* Pd5ZnP (P4/mmm): PBEsol mean atomic volume 14 Å^3/atom
* Pb4CGe3 (Amm2): HSE06 mean atomic volume 31 Å^3/atom
* rhombohedral ZrTe₂ (R3̄m): vdW-DF3-opt1 mean atomic volume 31 Å^3/atom
* hexagonal TaW₂NbP₄ (P6̄m2): r2SCAN+SOC mean atomic volume 15 Å^3/atom
* orthorhombic SO₂Cl₂ (Fdd2): r2SCAN+D3(BJ) (remark: doubtful) mean atomic volume 21 Å^3/atom
* B2AsN (P-4m2), at 4 GPa: B3PW91 mean atomic volume 9 Å^3/atom
* tetragonal CdPd₅As (P4/mmm): HSE06 mean atomic volume 16 Å^3/atom
* cubic Rh₂CuAl (Fm3̄m): HSE06 mean atomic volume 13 Å^3/atom
* orthorhombic Ta₂WSi₆ (C222): HSE06 mean atomic volume 14 Å^3/atom
* Sr2SeTe (R3m): r2SCAN mean atomic volume 35 Å^3/atom
* orthorhombic Sr₂NiSi₃ (Pmm2): HSE06 mean atomic volume 22 Å^3/atom
* hexagonal Nb₄ZnAlN₂ (P6̄m2): r2SCAN+D3(BJ)-ATM+SOC mean atomic volume 14 Å^3/atom